## LiMnO₂ (P2₁/c)
r²SCAN+U results
density: 4.25 g/cm³
expt.: LiMnO2 (orthorhombic, Pmmn): density = 4.2 g/cm³

## CsV₂Se₄ (P1̄)
DFT-PBE results
density: 4.77 g/cm³
cohesive energy: 4.02 eV/atom

## tetragonal ZrOS
r²SCAN+rVV10 results
density: 5.64 g/cm³
energy above competing phases: 8 meV/atom
cohesive energy: 6.81 eV/atom
expt.: ZrOS (phase not stated): density = 4.87 g/cm³

## NiRhF₇ (C222₁)
r²SCAN+U results
density: 4.47 g/cm³
energy above competing phases: 22 meV/atom

## Cr₃Re (Pm3̄n)
DFT-PBE results
density: 11.20 g/cm³
energy above competing phases: 53 meV/atom
cohesive energy: 5.00 eV/atom
states at Fermi level: 1.15 per eV per atom

## chalcopyrite ZnGeSb₂
DFT-r2SCAN results
density: 5.57 g/cm³
energy above competing phases: 17 meV/atom
cohesive energy: 2.67 eV/atom

## Lu2I3Cl3 (R32)
r²SCAN+rVV10 results
density: 3.82 g/cm³
energy above competing phases: 51 meV/atom
cohesive energy: 4.21 eV/atom

## KAg₂PS₄ (I4̄2m)
r²SCAN+rVV10 results
density: 3.89 g/cm³
energy above competing phases: -22 meV/atom
cohesive energy: 3.48 eV/atom